Simulation summary

| Compound | Space group | Functional | Remark | Mean electron effective mass [m_e] |
|---|---|---|---|---|
| RbSn4P3O12 | F-43c, No. 219 | GGA-PBE | doubtful | 1.34 |